DFT results

Ag2Al2S3O (C2, no. 5) | DFT-PBEsol (remark: doubtful: the cell and its end members may not have kept one structure) | mixing enthalpy with respect to I-42d AgAlS2 and I-42d AgAlO2 26.47 meV/atom
Ag2Al2SO3 (C2, no. 5) | MACE-MPA-0 (machine-learned potential) (remark: doubtful: the cell and its end members may not have kept one structure) | mixing enthalpy with respect to I-42d AgAlS2 and I-42d AgAlO2 -10.07 meV/atom